DFT results

Crystal, System, Functional, Remark, Length of the diffusive jump over the energy barrier [Å], Maximum net host-atom displacement Δr_max for the jump [Å], Activation energy for that single hop out of the shallower well (coarser computational settings) [eV], "Migration energy E_m for that individual jump from its deeper side, computed with coarser settings [eV]"
porous OSG (SiCOH) network of composition Si27C18O45H54 with three Si atoms for every two methyl groups, "one HCl molecule, in the limiting constriction of one cell, whose centre lies 3.06 Å from the nearest atom of the undistorted network, shortest contact 2.10 Å for H···H", r2SCAN+rVV10, "the glass is a bond-switching model; a lower path may be missing; the top is approximate, as no saddle converged", 4.3, 0.9, 0.16, 0.18
"SiO2 (amorphous, densified)", "one He atom, in the ring of 8 Si and 8 O forming one cell's limiting constriction, whose centre lies 1.96 Å from the nearest atom of the undistorted network, shortest contact 2.23 Å for He···O", r2SCAN+rVV10, the glass is a bond-switching model, 3.1, 0.2, 0.19, 0.32